{"compound": "Tl₂CaAs₂", "space_group": "P6₃/mmc", "method": "LAK", "density of electronic states g(E) within roughly 0.2 eV on either side of the Fermi level [states/eV per atom]": 0.059}